crystal & system & theory & remark & average anion displacement relative to the cations [Å] & effective charge per anion over the polarization reversal path [e] \\
\hline
polar orthorhombic (Pca21) Hf0.25Zr0.75O2 with Ga on 6.25% of the cation sites and compensating vacancies on 1.56% of the O sites & stress-free, one quasi-random Zr23Hf7Ga2O63 cell, uniform polarization reversal with the polar and spacer layers swapping roles & r2SCAN+rVV10 & - & 0.476 & -1.96 \\
polar orthorhombic (Pca21) Hf0.5Zr0.5O2 & (011) film at +2% biaxial strain, one quasi-random Hf16Zr16O64 cell, uniform polarization reversal with the polar and spacer layers swapping roles & r2SCAN+rVV10 & - & 0.537 & -1.93 \\
ZrO2 (polar orthorhombic, No. 29) doped with Sc and V on 9.38% and 9.38% of the cation sites respectively & no applied stress, one quasirandom Zr26Sc3V3O64 supercell, single-domain homogeneous reversal by way of the T phase (P4_2/nmc) & r2SCAN+rVV10 & - & 0.451 & -1.99 \\
Ti-doped polar orthorhombic Hf0.5Zr0.5O2 (Pca2₁) with Ti on 12.5% of cation sites & (111) thin film, in-plane biaxial strain 0%, one Hf14Zr14Ti4O64 quasirandom supercell, homogeneous ferroelectric switching along the polar/spacer layer-exchange path & r2SCAN+rVV10 & - & 0.550 & -1.96 \\
polar orthorhombic (Pca2_1) HfO2, Gd on 12.5% of cation sites, Si on 6.25% of cation sites, compensating O vacancies on 3.12% of O sites & no applied stress, one quasirandom Hf26Gd4Si2O62 supercell, single-domain homogeneous reversal by way of the T phase (P4_2/nmc) & r2SCAN+rVV10 & the polar phase is strongly distorted; includes an atom's hop to another site; the tetragonal structure is distorted & 0.422 & -1.94 \\
polar orthorhombic (Pca21) HfO2 with Lu on 6.25% of the cation sites and compensating vacancies on 1.56% of the O sites & (001) film at 0% biaxial strain, one quasi-random Hf30Lu2O63 cell, uniform polarization reversal with oxygen crossing the cation planes, through Pbcm & r2SCAN+rVV10 & - & 0.700 & -2.03 \\
polar orthorhombic (Pca21) Hf0.5Zr0.5O2 with Al on 6.25% of the cation sites and F on 3.12% of the anion sites & stress-free, one quasi-random Hf15Zr15Al2O62F2 cell, uniform polarization reversal with the polar and spacer layers swapping roles & r2SCAN+rVV10 & - & 0.485 & -1.91 \\
polar Pca2₁ phase of ZrO2 with 6.25 cat.% La and compensating vacancies on 1.56% of O sites & -3% biaxially strained (001) film, disorder represented by a single Zr30La2O63 SQS, concerted polarization flip via Pbcm as the oxygens pass between cations from one side of their plane to the other & r2SCAN+rVV10 & - & 0.672 & -1.94 \\
polar Pca2₁ phase of ZrO2 with 3.12 cat.% Be and compensating vacancies on 1.56% of O sites & (111) thin film, in-plane biaxial strain 0%, one Zr31BeO63 quasirandom supercell, homogeneous ferroelectric switching along the polar/spacer layer-exchange path & r2SCAN+rVV10 & - & 0.499 & -2.02 \\